Computed values

* LaYAuSi3 in Fmmm, Ca substituting for La, 1 in 4: HISS mean density of states in a window of roughly ±0.4 eV centred on E_F 0.268 states/eV per atom
* Ba2Zn6Sn3 intermetallic in P31m, No. 157, neutral interstitial Zn (Zn_i), 33-site supercell: HSE12 mean density of states in a window of roughly ±0.4 eV centred on E_F 0.158 states/eV per atom
* Sc4PAsSb2 in P2/m, neutral As interstitial, 32-atom cell: LDA mean density of states in a window of roughly ±0.4 eV centred on E_F 0.332 states/eV per atom
* Pt4GaSn intermetallic in P4/mmm, No. 123, neutral Pt on the Sn site (PtSn), 24-site supercell: HSE03 mean density of states in a window of roughly ±0.4 eV centred on E_F 0.422 states/eV per atom
* Pu3Al intermetallic in P4mm, No. 99, Ga substitutional on Al (GaAl), substitution level 1/8: PBEsol mean density of states in a window of roughly ±0.4 eV centred on E_F 2.467 states/eV per atom, net μ_spin per cell 0.050 μB, maximum atom-resolved spin moment 3.617 μB
* In3AlN2As2 in Pm, No. 6, neutral As on the Al site (AsAl) (4-fold site), 32-site supercell: r2SCAN+SOC mean density of states in a window of roughly ±0.4 eV centred on E_F 0.078 states/eV per atom
* Sc4Se3S in Cmmm, No. 65, B substitutional on Se (BSe) (site 2 of 2), substitution level 1/12: r2SCAN mean density of states in a window of roughly ±0.4 eV centred on E_F 0.475 states/eV per atom
* D022 TaPd3, Sn substitutional on Pd (SnPd) (site 2 of 2), substitution level 1/27: LDA mean density of states in a window of roughly ±0.4 eV centred on E_F 0.492 states/eV per atom
* titanium silicide (Ti5Si4) in P4_12_12, No. 92, Ge substitutional on Si (GeSi) (site 2 of 2), substitution level 1/16: HSE12s mean density of states in a window of roughly ±0.4 eV centred on E_F 0.460 states/eV per atom
* Ca2GaBi4 intermetallic in I4/mmm, No. 139, neutral Ca on the Bi site (CaBi), 28-site supercell: r2SCAN mean density of states in a window of roughly ±0.4 eV centred on E_F 0.370 states/eV per atom
* TaPdZn2 intermetallic in P4/mmm, No. 123, neutral Zn on the Ta site (ZnTa), 32-site supercell: HISS mean density of states in a window of roughly ±0.4 eV centred on E_F 0.367 states/eV per atom
* zirconium titanium nitride (ZrTiN2) in P-3m1, No. 164: HSE06 mean density of states in a window of roughly ±0.4 eV centred on E_F 0.318 states/eV per atom